{"compound": "ZrHf3Se6S2", "system": "two-dimensional (2D) nanosheet", "method": "PET-OMat-S+D3(BJ) (machine-learned potential)", "mixing enthalpy ΔH_mix with respect to Hf3ZrS8 and Hf3ZrSe8 in the same 2D structure [meV per atom]": -2.302}
{"compound": "CuSr2O2Br2", "space_group": "I4/mmm", "system": "neutral vacancy on the copper sublattice, 35-site supercell, all Δμ = 0 relative to the elemental phases", "method": "PET-OMAD-S (machine-learned potential)", "remark": "doubtful: it includes the strain energy of another functional's geometry", "defect formation enthalpy ΔHf [eV]": 1.23}
{"compound": "NbTaLi2O6", "space_group": "R3", "system": "lead substitutional on lithium (site 1 of 2), substituted fraction x = 1/8", "method": "PBE", "remark": "doubtful", "total spin magnetic moment of the cell [Bohr magnetons]": 0.180, "highest spin moment of any atom [Bohr magnetons]": 0.034}
{"compound": "Pb3Si2C3", "system": "arsenic substitutional on lead (next to 1 C) in a sheet, with 16.7% arsenic", "method": "PBE", "N(E) within ~0.4 eV of EF [states/eV per atom]": 0.190}
{"compound": "NbHfS4", "space_group": "P-3m1", "system": "tantalum substitutional on niobium, substituted fraction x = 1/4", "method": "PBE+D3(BJ)", "energy of substitution [eV]": -0.07}
{"compound": "Ti2ZrHfO8", "space_group": "C2", "method": "PBEsol", "mean atomic volume [Å^3/atom]": 12.7}
{"compound": "IrYC2", "space_group": "Amm2", "system": "(010) surface plane, t_film = 11.6 Å", "method": "optB88-vdW", "N(E) within ~0.2 eV of EF [states/eV per atom]": 0.177}
{"compound": "niobium(IV) oxide", "space_group": "C2/m", "system": "(100) surface plane, t_film = 12.4 Å", "method": "PBE", "N(E) within ~0.2 eV of EF [states/eV per atom]": 0.413}
{"compound": "hafnium oxysulfide", "space_group": "P2_13", "method": "LDA", "mean atomic volume [Å^3/atom]": 14.6}
{"compound": "HfPt3Se4Te4", "space_group": "P3m1", "system": "sheet, 1 layer", "method": "rev-vdW-DF2", "ΔHf [eV/atom]": -0.36}
{"compound": "Bi6TeSe5", "space_group": "P3m1", "system": "neutral selenium antisite on the bismuth site (site 1 of 6), calculated in a cell of 36 atoms", "method": "PBE+D3(BJ)", "computed maximum gap around the Fermi energy [eV]": 0.202, "computed energy separation between the highest filled and lowest empty states [eV]": 0.000}
{"compound": "LaNi2Si", "space_group": "R-3m", "system": "(11-20) surface, 6.0 Å film", "method": "PBEsol", "WF [eV]": 3.71}